DFT results

C1 Ge2 Sc2 Ti2 [I4/mmm, #139] / r²SCAN / formation energy per atom -0.90 eV/atom
Au3 Cs1 K2 [P4/mmm, #123] / r²SCAN / effective mass of electrons in the (001) plane 0.22 m₀ / effective mass of electrons along the crystallographic c axis 0.53 m₀
B2 K1 Nb1 O6 [Pmn2$_{1}$, #31] / r²SCAN / average Bader volume of K 21.9 Å^3 / average Bader volume of Nb 9.0 Å^3 / average Bader volume of B 1.6 Å^3 / average Bader volume of O 16.9 Å^3
Ga1 Mg3 Rh1 [Cmcm, #63] / r²SCAN / absorption cross section per particle volume (C$_{abs}$/V) for a small sphere immersed in water, 400 to 700 nm 16 μm²/μm³ / absorption cross section per particle volume (C$_{abs}$/V) for a small sphere immersed in water, 700 to 1350 nm 5.1 μm²/μm³
Ag3 K3 S8 Ta2 [C2/c, #15] / r²SCAN+SOC / r2SCAN+SOC band gap 2.52 eV
sinnerite (Cu$_{6}$As$_{4}$S$_{9}$) / r²SCAN+SOC / spin splitting ΔE$_{VB}$ 0.00 meV / coefficient α of the SOC-induced valence-band spin splitting 0.06 eV Å / spin splitting of the conduction band 14 meV
Y2Fe3Ni [R-3m] / r²SCAN / Y 4d contribution to N(E$_{F}$) in states per eV per Y atom 0.40 / Fe 3d contribution to N(E$_{F}$) in states per eV per Fe atom 0.75 / Ni 3d contribution to N(E$_{F}$) in states per eV per Ni atom 0.49
La3 Ni4 [Immm, #71] / r²SCAN / interband contribution to ε$_{2}$ at 0.5 eV 70 / interband contribution to ε$_{2}$ at 0.75 eV 36 / interband contribution to ε$_{2}$ at 1 eV 28 / interband contribution to ε$_{2}$ at 1.25 eV 28 / interband contribution to ε$_{2}$ at 1.5 eV 32 / interband contribution to ε$_{2}$ at 2 eV 25
Ba2 Cu5 Pd5 [Pmmm, #47] / r²SCAN / DOS(E$_{F}$) 0.27 per eV per atom
Cr2 Ge5 Ti4 [Ibam, #72] / r²SCAN / nearest-neighbour Cr–Ge distance 2.50 angstrom / nearest-neighbour Ti–Ge distance 2.50 angstrom / shortest Ge–Ge bond length 2.54 angstrom
beta-GeBr$_{4}$ / r²SCAN+rVV10 shifted to the HSE06 gap / refractive index at 589 nm at 5° to the c axis 1.92 / index of refraction at 589 nm approximately perpendicular to the bc-plane 1.92 / index of refraction for b-polarized light (589 nm) 1.93
Cr2 Ge2 Th1 [I4/mmm, #139] / r²SCAN / average Bader charge of Th 1.68 e / average Bader charge of Cr 0.45 e / average Bader charge of Ge -1.29 e
As2 Pd2 Pr1 [I4/mmm, #139] / r²SCAN / interband contribution to ε$_{2}$ at 0.5 eV 35 / interband contribution to ε$_{2}$ at 0.75 eV 32 / interband contribution to ε$_{2}$ at 1 eV 32 / interband contribution to ε$_{2}$ at 1.25 eV 25 / interband contribution to ε$_{2}$ at 1.5 eV 19 / interband contribution to ε$_{2}$ at 2 eV 13
Cd1 Cs2 F6 Rb1 [Fm-3m, #225] / r²SCAN / average cadmium spin moment with its induced spin polarisation included 0.34 Bohr magnetons / average fluorine spin moment with its induced spin polarisation included 0.11 Bohr magnetons
Ba4 F1 Sn2 [I4/mmm, #139] / r²SCAN / hyperbolic window width 0.00 eV / mean interband ε″ (800–2500 nm) 6.6
Br4 O1 Pa1 Rb1 [C2/m, #12] / r²SCAN+rVV10 / volume 31.1 Å³/atom